Computed values

Calculations on an In atom (neighbours O at 2.08, 2.09, 2.17, 2.18 and 2.23 Å; nearest metal Ga at 2.96 Å; 4.73 Å from the defect) at an O vacancy with one H 3.2 Å away (charge 0; as H on metal; the missing O was bonded to 3 In and 1 Ga; the metals nearest to the vacant site are In at 1.9 Å, Zn at 2.1 Å, In at 2.3 Å, Ga at 3.0 Å and Ga at 3.5 Å) in low-density amorphous structure of InGaZnO4 at 5.53 grams per cubic centimetre with r2SCAN (remark: not checked against measurements; a learned potential made the glass; this method's Ga and In couplings were 30 to 70% too small in two measured radicals; the isotropic part lacks core polarization; this form is never the stable one in HSE06) yield an isotropic hyperfine interaction with the indium-115 nucleus of 136 MHz, a principal ¹¹⁵In hyperfine coupling constant of least magnitude of 133 MHz, a ¹¹⁵In A-tensor principal value (middle by absolute value) of 134 MHz and a largest-magnitude principal value of the ¹¹⁵In hyperfine tensor of 140 MHz.

With LAK on r2SCAN geometries, we obtain for an In atom (neighbours O at 2.16, 2.22, 2.27 and 2.30 Å; nearest metal In at 3.10 Å; 3.08 Å from the defect) with the most spin in its sphere at an O vacancy holding one H (charge 0; as H on metal; the missing O was bonded to 1 In and 3 Zn; nearest metals Zn at 1.8 Å, Zn at 2.3 Å, Zn at 2.3 Å, In at 3.1 Å and Zn at 3.6 Å) in amorphous oxide with a metal composition of In:Ga:Zn = 2:1:2 (remark: not checked against measurements; a learned potential made the glass; the isotropic part lacks core polarization; this form is never the stable one in HSE06) an isotropic hyperfine interaction with the indium-115 nucleus of 5597 MHz, a principal ¹¹⁵In hyperfine coupling constant of least magnitude of 5501 MHz, a ¹¹⁵In A-tensor principal value (middle by absolute value) of 5510 MHz and a largest-magnitude principal value of the ¹¹⁵In hyperfine tensor of 5779 MHz.

Calculations on an In atom (neighbours O at 2.03 and 2.05 Å; H at 2.30 Å; nearest metal Zn at 3.17 Å; 2.3 Å from the defect) with the most spin in its sphere at an O vacancy holding one H (charge 0; as H on metal; the missing O was bonded to 1 In and 2 Zn; nearest metals Zn at 1.8 Å, Zn at 1.9 Å, In at 2.5 Å, Zn at 2.8 Å and In at 3.0 Å) in amorphous In-Ga-Zn oxide (In:Ga:Zn = 1:1:4) with r2SCAN (remark: not checked against measurements; a learned potential made the glass; this method's Ga and In couplings were 30 to 70% too small in two measured radicals; the isotropic part lacks core polarization; this form is never the stable one in HSE06) yield an isotropic hyperfine interaction with the indium-115 nucleus of 6101 MHz, a principal ¹¹⁵In hyperfine coupling constant of least magnitude of 6002 MHz, a ¹¹⁵In A-tensor principal value (middle by absolute value) of 6010 MHz and a largest-magnitude principal value of the ¹¹⁵In hyperfine tensor of 6291 MHz.

With LAK on r2SCAN geometries, we obtain for an In atom (neighbours O at 2.10, 2.12, 2.13, 2.14 and 2.37 Å; nearest metal In at 3.11 Å; 2.0 Å from the defect) with the most spin in its sphere at an O vacancy with one H 3.6 Å away (charge 0; as H on metal; the missing O was bonded to 4 In; the metals nearest to the vacant site are In at 2.0 Å, In at 2.2 Å, In at 2.4 Å, In at 2.5 Å and In at 3.5 Å) in a-In-Zn-O (cation ratio In:Zn = 5:1) (remark: not checked against measurements; a learned potential made the glass; it may ionize in a larger cell; the isotropic part lacks core polarization; this form is never the stable one in HSE06) an isotropic hyperfine interaction with the indium-115 nucleus of 1433 MHz, a principal ¹¹⁵In hyperfine coupling constant of least magnitude of 1377 MHz, a ¹¹⁵In A-tensor principal value (middle by absolute value) of 1380 MHz and a largest-magnitude principal value of the ¹¹⁵In hyperfine tensor of 1542 MHz.

Calculations on an In atom (neighbours O at 2.07, 2.08, 2.09, 2.24, 2.25 and 2.41 Å; nearest metal Ga at 3.09 Å; 7.07 Å from the defect) at an O vacancy holding one H (charge 0; as H on metal; the missing O was bonded to 1 In and 2 Ga; nearest metals Ga at 1.7 Å, In at 2.2 Å, Ga at 2.4 Å, Ga at 3.4 Å and Ga at 3.8 Å) in amorphous oxide with a metal composition of In:Ga:Zn = 2:3:1 with LAK on r2SCAN geometries (remark: not checked against measurements; a learned potential made the glass; the isotropic part lacks core polarization; this form is never the stable one in HSE06) yield an isotropic hyperfine interaction with the indium-115 nucleus of 64.1 MHz, a principal ¹¹⁵In hyperfine coupling constant of least magnitude of 59.6 MHz, a ¹¹⁵In A-tensor principal value (middle by absolute value) of 60.5 MHz and a largest-magnitude principal value of the ¹¹⁵In hyperfine tensor of 72.3 MHz.

Calculations on an In atom (neighbours O at 2.10, 2.12, 2.18, 2.24, 2.26 and 2.44 Å; nearest metal Ga at 3.06 Å; 4.8 Å from the defect) at an O vacancy with one H 3.2 Å away (charge 0; as H on metal; the missing O was bonded to 1 In and 2 Ga; the metals nearest to the vacant site are In at 1.6 Å, Ga at 2.0 Å, Ga at 2.7 Å, Ga at 3.5 Å and In at 3.7 Å) in amorphous In-Ga oxide (In:Ga = 1:1) with HSE06 on r2SCAN geometries (remark: not checked against measurements; a learned potential made the glass; this method's Ga and In couplings were 30 to 70% too small in two measured radicals; the isotropic part lacks core polarization; this form is never the stable one in HSE06) yield an isotropic hyperfine interaction with the indium-115 nucleus of 43.0 MHz, a principal ¹¹⁵In hyperfine coupling constant of least magnitude of 40.4 MHz, a ¹¹⁵In A-tensor principal value (middle by absolute value) of 41.1 MHz and a largest-magnitude principal value of the ¹¹⁵In hyperfine tensor of 47.6 MHz.

Calculations on an In atom (neighbours O at 2.16, 2.18, 2.20, 2.20, 2.22 and 2.30 Å; nearest metal In at 3.18 Å; 5.02 Å from the defect) at an O vacancy with one H 3.6 Å away (charge 0; as H on metal; the missing O was bonded to 3 In and 1 Ga; the metals nearest to the vacant site are Zn at 1.7 Å, Ga at 1.8 Å, In at 2.5 Å, Zn at 2.9 Å and Zn at 3.5 Å) in amorphous oxide with a metal composition of In:Ga:Zn = 3:1:2 with LAK on r2SCAN geometries (remark: not checked against measurements; a learned potential made the glass; the isotropic part lacks core polarization; this form is never the stable one in HSE06) yield an isotropic hyperfine interaction with the indium-115 nucleus of 150 MHz, a principal ¹¹⁵In hyperfine coupling constant of least magnitude of 145 MHz, a ¹¹⁵In A-tensor principal value (middle by absolute value) of 145 MHz and a largest-magnitude principal value of the ¹¹⁵In hyperfine tensor of 159 MHz.

Calculations on an In atom (neighbours O at 2.11, 2.14, 2.20 and 2.53 Å; nearest metal In at 3.30 Å; 2.01 Å from the defect) with the most spin in its sphere at an O vacancy holding one H (charge 0; as H on metal; the missing O was bonded to 2 In and 1 Ga; nearest metals In at 2.0 Å, Ga at 2.2 Å, Ga at 2.9 Å, In at 3.3 Å and In at 3.6 Å) in amorphous In-Ga oxide (In:Ga = 3:1) with LAK on r2SCAN geometries (remark: not checked against measurements; a learned potential made the glass; it may ionize in a larger cell; the isotropic part lacks core polarization; this form is never the stable one in HSE06) yield an isotropic hyperfine interaction with the indium-115 nucleus of 7021 MHz, a principal ¹¹⁵In hyperfine coupling constant of least magnitude of 6943 MHz, a ¹¹⁵In A-tensor principal value (middle by absolute value) of 6953 MHz and a largest-magnitude principal value of the ¹¹⁵In hyperfine tensor of 7167 MHz.

With r2SCAN, we obtain for an In atom (neighbours O at 2.02, 2.11, 2.20, 2.26 and 2.28 Å; nearest metal Zn at 2.96 Å; 2.24 Å from the defect) at an O vacancy with one H 2.1 Å away (charge 0; as H on metal; the missing O was bonded to 1 In, 1 Ga and 2 Zn; the metals nearest to the vacant site are Zn at 1.6 Å, Zn at 1.9 Å, In at 2.2 Å, Ga at 3.0 Å and Ga at 3.5 Å) in amorphous oxide with a metal composition of In:Ga:Zn = 1:1:2 (remark: not checked against measurements; a learned potential made the glass; it may ionize in a larger cell; this method's Ga and In couplings were 30 to 70% too small in two measured radicals; the isotropic part lacks core polarization; this form is never the stable one in HSE06) an isotropic hyperfine interaction with the indium-115 nucleus of 206 MHz, a principal ¹¹⁵In hyperfine coupling constant of least magnitude of 188 MHz, a ¹¹⁵In A-tensor principal value (middle by absolute value) of 193 MHz and a largest-magnitude principal value of the ¹¹⁵In hyperfine tensor of 237 MHz.

With LAK on r2SCAN geometries, we obtain for an In atom (neighbours O at 2.13, 2.13, 2.15, 2.33 and 2.46 Å; nearest metal Ga at 2.93 Å; 1.96 Å from the defect) with the most spin in its sphere at an O vacancy (charge +1; the missing O was bonded to 2 In and 1 Ga; nearest metals In at 2.0 Å, Ga at 2.0 Å, In at 2.0 Å, In at 3.5 Å and In at 3.9 Å) in a-In-Ga-O (cation ratio In:Ga = 2:1) (remark: not checked against measurements; a learned potential made the glass; the structure isn't a minimum in HSE06; it may ionize in a larger cell; the isotropic part lacks core polarization; this form is never the stable one in HSE06) an isotropic hyperfine interaction with the indium-115 nucleus of 1974 MHz, a principal ¹¹⁵In hyperfine coupling constant of least magnitude of 1917 MHz, a ¹¹⁵In A-tensor principal value (middle by absolute value) of 1918 MHz and a largest-magnitude principal value of the ¹¹⁵In hyperfine tensor of 2086 MHz.

With r2SCAN, we obtain for an In atom (neighbours O at 2.10, 2.19, 2.20 and 2.51 Å; nearest metal Zn at 2.97 Å; 2.39 Å from the defect) with the most spin in its sphere at an O vacancy holding one H (charge 0; as H on metal; the missing O was bonded to 1 In and 2 Ga; nearest metals Ga at 1.8 Å, Ga at 2.0 Å, In at 2.4 Å, Zn at 3.3 Å and In at 3.6 Å) in amorphous oxide with a metal composition of In:Ga:Zn = 1:3:2 (remark: not checked against measurements; a learned potential made the glass; this method's Ga and In couplings were 30 to 70% too small in two measured radicals; the isotropic part lacks core polarization; this form is never the stable one in HSE06) an isotropic hyperfine interaction with the indium-115 nucleus of 6440 MHz, a principal ¹¹⁵In hyperfine coupling constant of least magnitude of 6361 MHz, a ¹¹⁵In A-tensor principal value (middle by absolute value) of 6367 MHz and a largest-magnitude principal value of the ¹¹⁵In hyperfine tensor of 6591 MHz.

With r2SCAN, we obtain for an In atom (neighbours O at 2.02, 2.11, 2.13, 2.15 and 2.29 Å; nearest metal Ga at 2.91 Å; 5.43 Å from the defect) at an O vacancy holding one H (charge 0; as H on metal; the missing O was bonded to 1 In and 2 Ga; nearest metals Ga at 1.7 Å, Ga at 1.9 Å, In at 2.4 Å, Ga at 3.4 Å and Zn at 3.5 Å) in amorphous oxide with a metal composition of In:Ga:Zn = 1:4:1 (remark: not checked against measurements; a learned potential made the glass; it may ionize in a larger cell; this method's Ga and In couplings were 30 to 70% too small in two measured radicals; the isotropic part lacks core polarization; this form is never the stable one in HSE06) an isotropic hyperfine interaction with the indium-115 nucleus of 228 MHz, a principal ¹¹⁵In hyperfine coupling constant of least magnitude of 225 MHz, a ¹¹⁵In A-tensor principal value (middle by absolute value) of 226 MHz and a largest-magnitude principal value of the ¹¹⁵In hyperfine tensor of 233 MHz.

Calculations on an In atom (neighbours O at 2.08, 2.12, 2.19, 2.21, 2.21 and 2.45 Å; nearest metal Ga at 3.28 Å; 5.79 Å from the defect) at an O vacancy holding one H (charge 0; as H on metal; the missing O was bonded to 1 In and 2 Ga; nearest metals Ga at 1.7 Å, Ga at 1.9 Å, Ga at 3.0 Å, Ga at 3.2 Å and In at 3.3 Å) in a-In-Ga-O (cation ratio In:Ga = 1:2) with HSE06 on r2SCAN geometries (remark: not checked against measurements; a learned potential made the glass; it may ionize in a larger cell; this method's Ga and In couplings were 30 to 70% too small in two measured radicals; the isotropic part lacks core polarization; this form is never the stable one in HSE06) yield an isotropic hyperfine interaction with the indium-115 nucleus of 107 MHz, a principal ¹¹⁵In hyperfine coupling constant of least magnitude of 105 MHz, a ¹¹⁵In A-tensor principal value (middle by absolute value) of 105 MHz and a largest-magnitude principal value of the ¹¹⁵In hyperfine tensor of 110 MHz.

Calculations on an In atom (neighbours O at 2.05, 2.08 and 2.13 Å; nearest metal Zn at 3.13 Å; 3.08 Å from the defect) with the most spin in its sphere at an O vacancy holding one H (charge 0; as H on metal; the missing O was bonded to 2 In and 2 Zn; nearest metals Zn at 1.8 Å, Zn at 2.1 Å, In at 2.5 Å, In at 2.8 Å and In at 3.1 Å) in a-In-Zn-O (cation ratio In:Zn = 2:1) with LAK on r2SCAN geometries (remark: not checked against measurements; a learned potential made the glass; it may ionize in a larger cell; the isotropic part lacks core polarization; this form is never the stable one in HSE06) yield an isotropic hyperfine interaction with the indium-115 nucleus of 4256 MHz, a principal ¹¹⁵In hyperfine coupling constant of least magnitude of 4165 MHz, a ¹¹⁵In A-tensor principal value (middle by absolute value) of 4168 MHz and a largest-magnitude principal value of the ¹¹⁵In hyperfine tensor of 4437 MHz.

Calculations on an In atom (neighbours O at 2.07, 2.10, 2.17, 2.22 and 2.24 Å; nearest metal In at 3.26 Å; 4.4 Å from the defect) at an O vacancy holding one H (charge 0; as H on metal; the missing O was bonded to 3 In; nearest metals In at 2.0 Å, In at 2.0 Å, In at 2.3 Å, Zn at 2.8 Å and Zn at 3.0 Å) in amorphous oxide with a metal composition of In:Ga:Zn = 4:2:3 with LAK on r2SCAN geometries (remark: not checked against measurements; a learned potential made the glass; it may ionize in a larger cell; the isotropic part lacks core polarization; this form is never the stable one in HSE06) yield an isotropic hyperfine interaction with the indium-115 nucleus of 126 MHz, a principal ¹¹⁵In hyperfine coupling constant of least magnitude of 125 MHz, a ¹¹⁵In A-tensor principal value (middle by absolute value) of 125 MHz and a largest-magnitude principal value of the ¹¹⁵In hyperfine tensor of 127 MHz.

With LAK on r2SCAN geometries, we obtain for an In atom (neighbours O at 2.13, 2.14, 2.15 and 2.20 Å; nearest metal Zn at 2.98 Å; 2.73 Å from the defect) with the most spin in its sphere at an O vacancy holding one H (charge 0; as H on metal; the missing O was bonded to 1 In and 3 Zn; nearest metals Zn at 1.9 Å, Zn at 2.2 Å, Zn at 2.2 Å, In at 2.7 Å and Zn at 3.1 Å) in a-In-Zn-O (cation ratio In:Zn = 1:5) (remark: not checked against measurements; a learned potential made the glass; it may ionize in a larger cell; the isotropic part lacks core polarization; this form is never the stable one in HSE06) an isotropic hyperfine interaction with the indium-115 nucleus of 2380 MHz, a principal ¹¹⁵In hyperfine coupling constant of least magnitude of 2307 MHz, a ¹¹⁵In A-tensor principal value (middle by absolute value) of 2310 MHz and a largest-magnitude principal value of the ¹¹⁵In hyperfine tensor of 2524 MHz.